1. orthorhombic ordered K₁.₅Rb₀.₅PdH₂ in Amm2: rev-vdW-DF2 (remark: doubtful: it includes the strain energy of another functional's geometry) heat of formation -0.27 eV/atom